DFT results

Q: What does Boltzmann equation in PET-MAD, on a structure that the potential relaxed and DFT didn't give for magnesium tin nitride (#122) (temperature: 300)?
A: The mean lattice thermal conductivity at 300 K by the Boltzmann equation in a learned potential is 49.12 W/(m K), the lattice thermal conductivity in its best direction at 300 K by the Boltzmann equation in a learned potential is 53.17 W/(m K), the lattice thermal conductivity in its worst direction at 300 K by the Boltzmann equation in a learned potential is 47.09 W/(m K), the ratio of the best direction's lattice thermal conductivity to the worst's at 300 K by the Boltzmann equation in a learned potential is 1.13, the mean lattice thermal conductivity with one isotope of each element at 300 K by the Boltzmann equation in a learned potential is 55.07 W/(m K) and the mean width of the phonons, as a share of their frequency, at 300 K by the Boltzmann equation in a learned potential is 0.34 %.

Q: What does PBEsol give for Ti₃Se₄ (#176)?
A: The energy of formation is -1.27 eV/atom.

Q: What does r2SCAN+rVV10 give for the (0001) surface plane of MoTe₃O₉ (#148)?
A: The surface energy is 0.27 J/m2.

Task: estimate the G0W0@r2SCAN, with spin-orbit coupling where it matters, averaged at 300 K result for Ga₂InCa₂GeSi₂O₁₂F (#11) (start: r²SCAN, carriers: holes).
Answer: mean hole mass by G0W0 3.49 mₑ

Q: What does r²SCAN give for cesium strontium iodide (#63)?
A: The shear modulus is 6 GPa and the Young's modulus is 16 GPa.

Q: What does r2SCAN+rVV10 give for InGaAs2 (I-42d)?
A: The lattice thermal conductivity in its best direction at 300 K by the Boltzmann equation in r2SCAN is 17.28 W/(m K).

Q: What does PBEsol give for Cr2AlB2 (Cmmm)?
A: The energy of formation is -0.51 eV/atom.

Task: estimate the r²SCAN result for D022 hafnium trialuminide.
Answer: volume 17.0 Å³/atom

Task: estimate the r²SCAN result for Ca₆CSb₂O (#225).
Answer: volume 23.3 Å³/atom

Q: What does HSE06 give for Ta₂Au₃Cu₃Se₈ (#160)?
A: The calculated band gap is 1.80 eV.

Task: estimate the r2SCAN+U result for Ag₂BiNi₂V₂O₁₂As (#142) (temperature: 300).
Answer: share of the heat-carrying phonons' scattering that is by four-phonon collisions at 300 K by the Boltzmann equation in r2SCAN+U 19.0 % and free path beyond which half of the heat is carried at 300 K by the Boltzmann equation in r2SCAN+U 1.3 nm

Q: What does optB86b-vdW give for titanium difluoride (#194)?
A: The net moment is 0.00 μB/atom.

Task: estimate the r²SCAN result for the (001) surface of ScZrN2 (P4/mmm).
Answer: surface energy 1.50 J/m2

Q: What does r²SCAN give for TcMoFeBa₃O₉ (#99) (wavelength: 555, thickness: 200)?
A: The contrast of the reflectance between polarisations at 555 nm is 3 points.

Task: estimate the HSE06, on the structure from r2SCAN+U, of the electrons alone, at long wavelengths result for NaCa2GdFe4Ti8O24 (Pmm2).
Answer: birefringence 0.158 and refractive index 2.354

Task: estimate the r²SCAN result for AlZn₂PTe₂ (#36).
Answer: density 4.79 g/cm³, energy above competing phases 54 meV/atom and cohesive energy 2.98 eV/atom

Q: What does r2SCANh give for Be₃SiP₂S₂ (#115)?
A: The net moment is 0.00 μB/atom.

Q: What does r²SCAN give for Pt₂FeSc (#123)?
A: The largest atomic moment is 3.05 μB, the magnetisation is 0.00 T, the size of the spin polarisation at Fermi level is 0.00 % and the lead of parallel spins over the best other order is -28 meV per magnetic atom.

Q: What does r²SCAN give for In₂Pb₂S₅ (#12)?
A: The density is 5.83 g/cm³, the energy above competing phases is 36 meV/atom and the cohesive energy is 3.49 eV/atom.

Task: estimate the HSE06 result for MgCN2 (R-3m).
Answer: volume 10.9 Å³/atom

Task: estimate the r²SCAN result for ordered PrDyBiO₄Br₀.₅Cl₀.₅ (#99).
Answer: volume 17.8 Å³/atom

Task: estimate the r²SCAN result for TcIrMg₂O₆ (#7).
Answer: lead of parallel spins over the best other order -24 meV per magnetic atom

Task: estimate the r2SCAN+rVV10 result for SnInK₃ (#36).
Answer: shear modulus 6 GPa and Young's modulus 16 GPa

Task: estimate the r²SCAN result for the (011̄5) surface plane of Sc₃Te₂Se (#166).
Answer: work function 2.85 eV

Task: estimate the HSE06 result for KInS2 (R-3m).
Answer: calculated band gap 3.01 eV

Q: What does r2SCAN+rVV10 give for InO₄N (#148)?
A: The energy of formation is -0.91 eV/atom.

Q: What does PBEsol give for Li3Mn5Ni5Ge5 (C2)?
A: The phonon-limited resistivity at 300 K along the best direction is 14.76 μΩ cm, the mean spin polarisation of a current that phonons alone scatter is 100 %, the size of the mean spin polarisation of a current that phonons alone scatter is 100 % and the largest spin polarisation along any direction of a current that phonons alone scatter is 100 %.

Q: What does r2SCAN+rVV10 give for CuTeSeI (#14)?
A: The shear modulus is 11 GPa and the Young's modulus is 27 GPa.

Q: What does r²SCAN give for Cu₂YLa₂O₄Se₂ (#139)?
A: The shear modulus is 34 GPa and the Young's modulus is 86 GPa.

Task: estimate the r2SCAN with independent particles and B3LYP's gap, at long wavelengths result for Li5Al3B2Te10 (I-4) (gap: own, wavelength: 532, thickness: 500).
Answer: long-wave refractive index by independent particles 2.40 and long-wave birefringence by independent particles 0.027

Q: What does r2SCAN+rVV10, with independent particles give for Pd₂Bi₅Ge₃Sb₅O₃₀ (#5) (gap: own, wavelength: 193, period: 100, width: 30, height: 150)?
A: The film's refractive index n at 193 nm is 1.97 and the film's extinction coefficient k at 193 nm is 1.22.

Q: What does r²SCAN give for Al₂Au₂Sr₃O₅ (#199)?
A: The volume is 17.9 Å³/atom.